Calculated properties

bond scission of adsorbed SiH₂Br₂ that gives SiHBr₂* and H* on molybdenum (110) by optB88-vdW//rev-vdW-DF2 (remark: not checked against measurements) => reaction energy at infinite separation of the adsorbed species -0.04 eV
elementary step cyclo[C(CH₂CH₂)CHCHCHCHCH]* → cyclo[C(CHCH₂)CHCHCHCHCH]* + H* on the Ru(10-15) surface by RPBE//rev-vdW-DF2 (remark: not checked against measurements) => reaction energy at infinite separation of the adsorbed species -0.53 eV